Computed values

Within LAK on r2SCAN geometries, an O atom (bonded to 1 In and 2 Ga; 3.24 Å from the defect) at an O vacancy holding two H (charge 0; as two H on metals; the missing O was bonded to 3 Ga; nearest metals Ga at 1.9 Å, Ga at 1.9 Å, Ga at 2.1 Å, Ga at 3.1 Å and Ga at 3.6 Å) in amorphous ternary oxide containing indium and gallium in a mole ratio of 1 to 5 (remark: such values missed their lab check; a learned potential made the glass) is found to have a C_Q(¹⁷O) of 5.01 MHz.